With DFT-LDA, we obtain for tetragonal Cu8Ni4Sr (space group No. 139) an electronic density of states near the Fermi level (within about 0.4 eV) of 0.632 states/eV per atom. With TASK, we obtain for tetragonal PdTiZr (space group No. 129) an electronic density of states near the Fermi level (within about 0.4 eV) of 0.686 states/eV per atom. With r²SCAN+SOC, we obtain for Sc3Cu4Si4 (space group C2/m) an electronic density of states near the Fermi level (within about 0.4 eV) of 0.237 states/eV per atom. Calculations on the neutral germanium vacancy (10-fold site) in monoclinic Ti3HfGe2Si6 (space group No. 5) (36-atom simulation cell) with r²SCAN+SOC yield an electronic density of states near the Fermi level (within about 0.4 eV) of 0.407 states/eV per atom. Calculations on orthorhombic Mo5NbTi (space group No. 42) with r²SCAN+rVV10 yield an electronic density of states near the Fermi level (within about 0.4 eV) of 0.771 states/eV per atom. With vdW-DF-cx, we obtain for a neutral Ta vacancy in Ca2TaPt3Si4 (space group P-4m2) (40-atom cell) an electronic density of states near the Fermi level (within about 0.4 eV) of 0.446 states/eV per atom. Calculations on GeBiTe3 (space group P21/m) with DFT (r2SCAN) yield an electronic density of states near the Fermi level (within about 0.4 eV) of 0.480 states/eV per atom. With hybrid DFT (HSE06), we obtain for oxygen substituting for nitrogen (site 4 of 4) in monoclinic Nb5Ta3C4N4 (space group No. 8) (site fraction 1/12) an electronic density of states near the Fermi level (within about 0.4 eV) of 0.302 states/eV per atom. Calculations on the neutral bismuth vacancy in tetragonal BiSn2Ba5 (space group No. 140) (32-atom simulation cell) with r²SCAN+SOC yield an electronic density of states near the Fermi level (within about 0.4 eV) of 0.557 states/eV per atom. Calculations on the neutral silver vacancy in rhombohedral Ag3AuBa8 (space group No. 166) (24-atom simulation cell) with DFT (PBEsol) yield an electronic density of states near the Fermi level (within about 0.4 eV) of 1.112 states/eV per atom. With DFT (PBEsol), we obtain for gallium substituting for aluminum in Al2Ti5C3 MAX phase (site fraction 1/8) an electronic density of states near the Fermi level (within about 0.4 eV) of 0.352 states/eV per atom. With DFT (r2SCAN), we obtain for orthorhombic Co2Mn2SiGe (space group No. 31) (remark: doubtful: the average over energy may be far from the value at the Fermi level itself, and can even change the other way) an electronic density of states near the Fermi level (within about 0.4 eV) of 0.305 states/eV per atom.